Li2Ge4Sb5As (space group Cm) | r2SCAN+SOC | energy of formation: -0.07 eV/atom
orthorhombic LaYIn$_{2}$O$_{6}$ (space group No. 31) | r2SCAN+D3(BJ)-ATM (remark: doubtful: it includes the strain energy of another functional's geometry) | energy of formation: -2.85 eV/atom
hexagonal PtAu$_{3}$ (space group No. 187) | optB88-vdW | energy of formation: 0.02 eV/atom
trigonal Al$_{3}$BP$_{3}$Sb (space group No. 156) | GGA-PBEsol | energy of formation: -0.09 eV/atom
orthorhombic CaMn$_{2}$NP (space group No. 63) | PET-OMat-S (machine-learned potential) | energy of formation: -0.85 eV/atom
tetragonal ZrSc$_{3}$Fe$_{2}$Pd$_{2}$ (space group No. 107) | OFR2 | energy of formation: -0.50 eV/atom
tetragonal HfZr$_{2}$SiO$_{8}$ (space group No. 111) | r2SCAN meta-GGA | energy of formation: -3.54 eV/atom
hexagonal NiSn (space group No. 194) | HSE06 hybrid DFT | energy of formation: -0.28 eV/atom; vs experiment: NiSn (phase not stated): formation enthalpy = -62.7 kJ/mol (298 K)